## GeSb2Te4 (R3m), +2.4% strain along [11-20], no Poisson relaxation
HSE06 results
calculated smallest direct gap: 0.400 eV

## NiCoSe3 (Cmc21)
PET-OMat-S (machine-learned potential) results
shear modulus (VRH average): 37.59 GPa
VRH-averaged elastic modulus E: 98.19 GPa
Voigt-Reuss-Hill Poisson ratio ν_VRH: 0.306
v_L (polycrystal): 4.400 km/s
polycrystalline transverse sound velocity: 2.326 km/s
Debye characteristic temperature from elastic data: 301.4 K

## AgBC4PN3 (R3m), -2.4% uniaxial strain parallel to [11-20]
PBEsol results
strain energy per atom: 0.517 meV atom⁻¹
stress along the uniaxial loading direction (positive for tension): -0.278 GPa

## SnAu2F8 (P-1)
SevenNet-l3i5+D3(BJ) (machine-learned potential) results
min. optical phonon freq. at Γ (imag. as negative): 45.80 cm-1

## Mg3CdTi4N8 (P1)
BLYP results
calculated smallest direct gap: 2.572 eV

## Al4BPAs4 (Imm2)
GFN1-xTB (tight binding) results
atomic volume: 19.7 Å³/atom

## CsLiZrF6 (P312), (0001) biaxial strain, ε_∥ = +3%, ε_⊥ = 0
SG4 results
calculated E_gap: 7.02 eV

## InAl3N3P (Cm)
PBEsol results
atomic volume: 15.1 Å³/atom

## TiNiCu4Al2 (Pmmm)
r2SCAN+rVV10 results
calculated E_gap: 0.00 eV

## FePd6Au (P4/mmm)
r2SCAN results
magnetic moment: 0.64 μB/atom

## VWZr2C4 (R-3m)
MACE-MPA-0 (machine-learned potential) results
second-order elastic constant C44: 210.5 GPa
Voigt-Reuss-Hill Poisson ratio ν_VRH: 0.267
v_L (polycrystal): 7.909 km/s
polycrystalline transverse sound velocity: 4.462 km/s
Debye characteristic temperature from elastic data: 659.3 K

## Cd2PbO4 (Pbam)
PBEsol results
atomic volume: 13.4 Å³/atom